Simulation summary

| Compound | Space group | System | Method | Remark | Result |
|---|---|---|---|---|---|
| BeC3Mg2N6 | Pc | - | r2SCAN+rVV10 | - | volume 10 Å³ per atom |
| thorium oxytelluride | P4/nmm | - | r2SCAN+rVV10 | - | net moment 0.0 μB per atom |
| Ba2ScCrN4 | P-1 | - | r2SCAN meta-GGA | - | volume 17 Å³ per atom |
| As7Cr3 | Im-3m | - | r2SCAN meta-GGA | - | density 7.17 g/cm³; energy above competing phases 274 meV/atom; cohesive energy 3.03 eV/atom |
| Al7Mo6Ti15 | R-3 | - | DFT (PBEsol) | - | shear modulus 48.7 GPa; Young's modulus 132 GPa |
| O6Tl2W | P321 | (10-11) surface | r2SCAN meta-GGA | may be polar | surface energy 0.8 J/m² |
| GeMgN5Sc3 | Cm | - | r2SCAN meta-GGA | - | density 4.67 g/cm³; energy above competing phases 190 meV/atom; cohesive energy 5.57 eV/atom |
| CuGaSi2 | Cmmm | - | r2SCAN meta-GGA | - | density 4.62 g/cm³ |